DFT results

CaIr2P2 in P3_221 / HSE / calculated electronic band gap: 0.75 eV
Cs2SnAs2 in Ibam / HSE / calculated electronic band gap: 1.57 eV
AcSeI in P4/nmm / HSE / calculated electronic band gap: 3.08 eV
YMgCBr in P-3m1 / HSE06+D3 / calculated electronic band gap: 2.64 eV
Zn2I3Cl in C2 / HSE / calculated electronic band gap: 4.15 eV
BeAs2 in C222_1 / r²SCAN / calculated electronic band gap: 1.14 eV
BaEuS6 in P-4 / r²SCAN / calculated electronic band gap: 0.15 eV
BeTe in F-43m / HSE / calculated electronic band gap: 2.66 eV; vs observed: band gap = 2.8 eV (indirect)
K2Ga6Se7 in P-6 / r2SCAN+rVV10 / calculated electronic band gap: 1.96 eV
Pb2La2O7 in Fd-3m / DD-r2SCANH with spin-orbit coupling / calculated electronic band gap: 2.67 eV
ScInS2Cl2 in P2/c / r²SCAN / calculated electronic band gap: 1.85 eV
MgCuP in Pnma / HSE / calculated electronic band gap: 0.49 eV
BaCN2 in R-3m / r2SCAN+rVV10 / calculated electronic band gap: 3.07 eV
Na2HgO2 in I4/mmm / HSE / calculated electronic band gap: 2.96 eV
ThGeO4 in I4_1/amd / HSE / calculated electronic band gap: 5.82 eV
NaNbO2 in P-6m2 / HSE / calculated electronic band gap: 2.16 eV